formula, case, functional, remark, formation energy (charge +1) [eV], formation energy (charge -1) [eV]
N_O in amorphous In-Ga-Zn-O (In:Ga:Zn = 3:1:2), "on the oxygen site formerly bound to gallium at 1.88 Å, zinc at 2.01 Å and indium at 2.10 and 2.16 Å, Fermi energy at the conduction band edge, with respect to ½N2 and ½O2", DD-PBE0, "a learned potential made the glass; not checked against measurements, and a related check on crystals missed; one site in one model; may include the glass's own relaxation", 4.74, 3.24